DFT results

| Compound | Symmetry | System | Functional | Remark | Result |
|---|---|---|---|---|---|
| CdZnTe2 | P-4m2 | +0.8% uniaxial strain along [001] | Stillinger-Weber (force field) | - | energy relative to the unstrained cell 0.272 meV/atom; uniaxial stress, positive in tension 0.353 GPa |
| ReMoO6 | P4/mmm | +2% biaxial strain in the (001) plane, other dimensions held | PET-MAD-S 1.6 (machine-learned potential) | - | energy relative to the unstrained cell 19.98 meV/atom; mean in-plane stress, positive in tension 11.36 GPa |
| Bi3Sn2In3Au7 | P3m1 | biaxial ε_∥ = -0.5%, (0001) plane | PET-MAD-S 1.6 (machine-learned potential) | - | energy relative to the unstrained cell 0.102 meV/atom; mean in-plane stress, positive in tension -0.126 GPa |
| silicon dioxide | Pna21 | +3.6% uniaxial deformation along [010] | PET-OMat-S (machine-learned potential) | - | energy relative to the unstrained cell 3.553 meV/atom; uniaxial stress, positive in tension 2.011 GPa |
| wurtzite-derived magnesium germanium nitride | - | -1.5% uniaxial deformation along [001] | SevenNet-l3i5 (machine-learned potential) | - | energy relative to the unstrained cell 1.952 meV/atom; uniaxial stress, positive in tension -3.408 GPa |
| ordered In0.75Ga0.25Te0.5Se0.5 | P3m1 | +1% biaxial strain in (0001), no Poisson relaxation | PET-OMAD-S+D3(BJ) (machine-learned potential) | - | energy relative to the unstrained cell 1.545 meV/atom; mean in-plane stress, positive in tension 0.832 GPa |
| MoHfN2 | P-6m2 | -3% uniaxial deformation along [1-100] | MACE-MPA-0 (machine-learned potential) | - | energy relative to the unstrained cell 11.24 meV/atom; uniaxial stress, positive in tension -11.31 GPa |
| beta-Si3N4 | P63/m | +2.4% biaxial strain in the (0001) plane, other dimensions held | MACE-MPA-0+D3(BJ) (machine-learned potential) | - | energy relative to the unstrained cell 21.61 meV/atom; mean in-plane stress, positive in tension 13.11 GPa |
| alpha-cristobalite GeO2 | P41212 | +1% uniaxial strain along [110] | DFT (PBEsol) | - | energy relative to the unstrained cell 0.054 meV/atom; uniaxial stress, positive in tension 0.312 GPa |
| CdAg7 | Cmmm | biaxial ε_∥ = +1%, (010) plane | DFT (PBEsol) | doubtful | energy relative to the unstrained cell 1.147 meV/atom |
| ordered K0.5Li0.5AuS | Amm2 | biaxial ε_∥ = +1.6%, (001) plane | PET-MAD-S 1.6+D3(BJ) (machine-learned potential) | - | energy relative to the unstrained cell 1.450 meV/atom; mean in-plane stress, positive in tension 0.592 GPa |
| Ga3AsSb2 | Imm2 | +1% uniaxial deformation along [010] | PET-OMAD-S (machine-learned potential) | - | energy relative to the unstrained cell 0.683 meV/atom; uniaxial stress, positive in tension 0.815 GPa |
| ZnAl6SnN8 | Pm | -4.5% uniaxial strain along [010] | SevenNet-l3i5 (machine-learned potential) | - | energy relative to the unstrained cell 19.69 meV/atom; uniaxial stress, positive in tension -12.65 GPa |
| AlSc2N3 | P-3m1 | +1.6% uniaxial deformation along [0001] | DFT (PBE) | - | energy relative to the unstrained cell 3.414 meV/atom; uniaxial stress, positive in tension 7.002 GPa |
| 3C-SiC | F-43m | +3% biaxial strain in the (001) plane, other dimensions held | DFT (PBEsol) | - | energy relative to the unstrained cell 28.29 meV/atom; mean in-plane stress, positive in tension 14.06 GPa |
| titania | P3221 | biaxial ε_∥ = -2.4%, (11-20) plane | DFT (PBEsol) | - | energy relative to the unstrained cell 1.901 meV/atom; mean in-plane stress, positive in tension -0.315 GPa |
| Pb2Sn2I7Br | - | sheet, +4% biaxial strain in its plane | PET-OMat-S (machine-learned potential) | - | energy relative to the unstrained cell 10.63 meV/atom; mean in-plane stress, positive in tension 0.645 N/m |
| InScO3 | R3c | biaxial ε_∥ = -4.5%, (0001) plane | DFT (r2SCAN) | - | energy relative to the unstrained cell 55.81 meV/atom; mean in-plane stress, positive in tension -16.64 GPa |
| MoW2O9 | Cmmm | under +2.25% shear between [001] and [100] | PET-MAD-S 1.6 (machine-learned potential) | - | energy relative to the unstrained cell 1.432 meV/atom; shear stress 1.349 GPa |
| Na5Sb5P6H2 | Cm | under +3% shear between [100] and [010] | PET-OMat-S (machine-learned potential) | - | energy relative to the unstrained cell 0.761 meV/atom; shear stress 0.338 GPa |
| CdFe2O4 | I41/amd | +4.5% shear strain between [110] and [001] | PET-OMat-S (machine-learned potential) | doubtful | energy relative to the unstrained cell 5.529 meV/atom; shear stress 3.206 GPa |
| PbCaTe2 | P4/mmm | biaxial ε_∥ = +0.8%, (001) plane | DFT (LDA) | - | energy relative to the unstrained cell 1.522 meV/atom; mean in-plane stress, positive in tension 0.990 GPa |
| orthorhombic tin(II) sulfide | Pnma | biaxial ε_∥ = -1.2%, (100) plane | rVV10 | - | energy relative to the unstrained cell 1.950 meV/atom; mean in-plane stress, positive in tension -1.029 GPa |
| ordered Mg0.5Zn0.5SiO3 | C2/c | under +0.75% shear between [100] and [010] | DFT (r2SCAN) | - | energy relative to the unstrained cell 0.131 meV/atom; shear stress 0.497 GPa |